DFT results

Within r2SCAN, Ba2Cu2CoO2S2 (space group I4/mmm) is found to have a calculated smallest valence-to-conduction band separation at the same k-point of 0.91 eV.